Simulation summary

| Crystal | Space group | System | Method | Remark | Result |
|---|---|---|---|---|---|
| Ba₃Ge₂In₄ | C2/m | - | PBEsol | - | lowest zone-center optical phonon frequency (negative if imaginary) 23.56 cm^-1 |
| OSi₁₀Sr₁₀ | C2/m | Ba(Sr) defect (14-fold site), 1 in 20 | HISS+SOC | - | N(E) within ~0.4 eV of EF 0.217 states/eV per atom |
| NiAs-type titanium monosulfide | - | - | GFN1-xTB (tight binding) | - | N(E) within ~0.4 eV of EF 3.249 states/eV per atom |
| NiS₃SnTi | P2₁/m | - | vdW-DF2 | - | E_f -0.89 eV atom⁻¹ |
| In₆LaY₂ | P6/mmm | Yᵢ× defect, 27-atom cell, from the pure elements | r2SCAN+SOC | doubtful: it includes the strain energy of another functional's geometry | E_form 2.68 eV |
| GaNOZn | Pmc2₁ | (010) facet, 5.6 Å film | HSE12s | - | computed band gap 2.93 eV |
| Ba₃Mg₄Zn₄ | I-42m | La(Ba) defect, 1 in 9 | r2SCAN | - | N(E) within ~0.4 eV of EF 0.770 states/eV per atom |
| AsCSb₂Zr₄ | P-3m1 | - | PET-OMAD-S (machine-learned potential) | - | volume per atom 19.4 Å³/atom |
| Ge₄Ni₇Pd | Pm | Fe(Ni) defect (site 2 of 7), 1 in 14 | r2SCAN | - | substitution energy 1.05 eV |
| MgNiSi | Pnma | (010) surface, 7.9 Å film | r2SCAN | - | N(E) within ~0.2 eV of EF 0.409 states/eV per atom |
| Al₂Cu₃ScSe₈Si | P-4 | - | HSE06 | doubtful: it includes the strain energy of another functional's geometry | Cu₃Sc₃SiSe₈–Cu₃Al₃SiSe₈ mixing energy (P-4 endmembers as reference) 6.173 meV atom⁻¹ |
| AlAuLu | P31m | Hf(Lu) defect, 1 in 9 | LDA | - | N(E) within ~0.4 eV of EF 0.482 states/eV per atom |
| SnYZn | P6₃/mmc | Ca(Y) defect (next to 6 Zn), 1 in 12 | r2SCAN | - | N(E) within ~0.4 eV of EF 0.141 states/eV per atom |
| ClCuIO₂Sr₂ | I4mm | - | BEEF-vdW | - | computed band gap 0.00 eV |
| AlHfNbO₆ | P4₂nm | (100) facet, 4.7 Å film | HSE06 | - | computed band gap 4.95 eV |
| Cd₂MgSe₃ | P-3m1 | (10-10) facet, 13.7 Å film | HSEsol | - | computed band gap 1.31 eV |